First-principles data

When a V$_\text{O}$[0] center (site 6 of 6) in MgZn$_{2}$O$_{3}$ (P3m1, no. 156) (36-atom supercell, referenced to the pure elements) is calculated with PBE+D3(BJ) (remark: doubtful: it includes the strain energy of another functional's geometry), the ΔE$_{f}$ is 3.64 eV.
We ran PBE+D3(BJ) on a V$_\text{S}$[0] center (site 2 of 2) in SnSSe (P3m1, no. 156) (24-atom supercell, referenced to the pure elements) and found that its ΔE$_{f}$ is 1.67 eV.